Within optB88-vdW, an Al atom occupying a Ti lattice site (AlTi) in 1T-TiS₂ (P-3m1, #164) (1 in 9) (remark: doubtful: it includes the strain energy of another functional's geometry) is found to have a substitutional energy of 1.94 eV.
A Ga atom occupying a Ge lattice site (GaGe) in Ge₃N₄ (I-43d, #220) (1 in 12) was studied in DFT-PBEsol, where its substitutional energy equals 0.64 eV.
A Ga atom occupying a Si lattice site (GaSi) in orthorhombic tridymite (SiO₂) (C222₁, #20) (1 in 12) was studied in DFT-r2SCAN (remark: doubtful: it includes the strain energy of another functional's geometry), where its substitutional energy equals 6.15 eV.
Bi substituting for Pb in Pb2SeTe (R-3m) (1 in 14) was studied in DFT-PBEsol (remark: doubtful), where its substitutional energy equals 0.94 eV.
Hg substituting for B (site 3 of 3) in Al2B3P5 (Cm) (1 in 9) was studied in WC (remark: doubtful: it includes the strain energy of another functional's geometry), where its substitutional energy equals 1.76 eV.
Within DFT-r2SCAN, a Zn atom occupying a Cd lattice site (ZnCd) in CdSnAs₂ (R-3m, #166) (1 in 7) (remark: doubtful: it includes the strain energy of another functional's geometry) is found to have a substitutional energy of 0.26 eV.
A P atom occupying an As lattice site (PAs) in LuAsO₄ (I4₁/amd, #141) (1 in 8) was studied in DFT-r2SCAN, where its substitutional energy equals -3.99 eV.
Ni substituting for Cu (site 1 of 2) in CaCu2SnSe4 (I-4) (1 in 8) was studied in DFT-PBEsol, where its substitutional energy equals 0.51 eV.
Within r2SCAN+rVV10, an I atom occupying a S lattice site (IS) (next to 3 Ta) in TaMoS₂Se₂ (P3m1, #156) (1 in 8) (remark: doubtful: it includes the strain energy of another functional's geometry) is found to have a substitutional energy of 0.55 eV.
Hg substituting for In in InGaS2 (R3m) (1 in 7) was studied in DFT (LDA) (remark: doubtful: it includes the strain energy of another functional's geometry), where its substitutional energy equals 1.34 eV.
A Mo atom occupying a Nb lattice site (MoNb) in HfTaNbC₃ (I4mm, #107) (1 in 5) was studied in DFT-r2SCAN, where its substitutional energy equals 1.56 eV.
A Li atom occupying a Zn lattice site (LiZn) in rocksalt ZnO (1 in 16) was studied in DFT-PBEsol, where its substitutional energy equals -0.32 eV.
Within DFT-PBE, a Ti atom occupying a Mo lattice site (TiMo) in ordered W₀.₅Mo₀.₅N (P6₃/mmc, #194) (1 in 8) is found to have a substitutional energy of -2.79 eV.
In substituting for C in Ge5C (I-4m2) (1 in 5) was studied in DFT-PBEsol, where its substitutional energy equals -2.89 eV.
Within DFT-PBEsol, a Na atom occupying a Ca lattice site (NaCa) in CaMgF₄ (P4/mmm, #123) (1 in 4) is found to have a substitutional energy of 6.71 eV.
A Zr atom occupying a Ti lattice site (ZrTi) in tetragonal Zn₂TiO₄ (1 in 4) was studied in MACE-MPA-0 (machine-learned potential), where its substitutional energy equals -0.37 eV.